When Cu on In's site in bixbyite In2O3 (Ia-3) (charge +1, spin 3/2, on the In site with 6 O at a mean 2.18 Å, about C1 symmetry, nucleus: In with 5 O at 2.09 to 2.18 Å, 3.49 Å from the atom with the most spin) is calculated with PBEsol on HSE06 geometries (remark: the ground state is unsure; not a gapped ground state in this method), the quadrupolar coupling constant CQ of ¹¹⁵In is -134 MHz and the Voronoi spin population of the atom is 0.000 electrons.

We ran PBEsol on HSE06 geometries on Ir incorporated on the Ga sublattice in indium gallium zinc oxide (P2/m) (Ga and Zn ordered in rows, charge +1, spin 1/2, about Cs symmetry, nucleus: In with 6 O at 2.16 to 2.23 Å, 5.0 Å from the atom with the most spin, mean of 2 alike) and found that its quadrupolar coupling constant CQ of ¹¹⁵In is 182 MHz and its Voronoi spin population of the atom is 0.000 electrons.

When In incorporated on the Hf sublattice next to an O vacancy in monoclinic hafnium dioxide (P21/c) (charge +2, spin 1/2, on the O site with 3 Hf at a mean 2.08 Å, about C1 symmetry, nucleus: In with 6 O at 2.09 to 2.22 Å, part of the defect, 2.2 Å from the atom with the most spin) is calculated with PBEsol on HSE06 geometries (remark: the sign means little, as η is near 1), the quadrupolar coupling constant CQ of ¹¹⁵In is -186 MHz.